We ran r2SCAN+rVV10 on Ca-substituted ZnS in the layered hexagonal phase, kept flat, with Ca at 4.17% cation-site occupancy (stress-free, one quasi-random Zn46Ca2S48 cell) and found that its mean Bader charge on Zn atoms is 1.00 e, its mean Bader charge on Ca atoms is 1.48 e and its mean Bader charge on S atoms is -1.02 e.
We ran r2SCAN+rVV10 on In-doped layered hexagonal ZnO with charge-compensating cation vacancies (In on 8.33%, vacancies on 4.17% of cation sites), layers held flat (stress-free, one quasi-random Zn42In4O48 cell) and found that its mean Bader charge on Zn atoms is 1.31 e, its mean Bader charge on In atoms is 1.88 e and its mean Bader charge on O atoms is -1.30 e.
When Be-substituted ZnO in the layered hexagonal phase, kept flat, with Be at 25% cation-site occupancy (clamped to the wurtzite phase's (0001) plane at +2% biaxial strain, one quasi-random Zn36Be12O48 cell) is calculated with r2SCAN+rVV10, the mean Bader charge on Zn atoms is 1.30 e, the mean Bader charge on Be atoms is 1.76 e and the mean Bader charge on O atoms is -1.42 e.
We ran r2SCAN+rVV10 on cation-deficient wurtzite ZnO with 2.08% of cation sites vacant to compensate Al on 4.17% of cation sites (stress-free, one quasi-random Zn45Al2O48 cell) and found that its mean Bader charge on Zn atoms is 1.29 e, its mean Bader charge on Al atoms is 2.56 e and its mean Bader charge on O atoms is -1.32 e.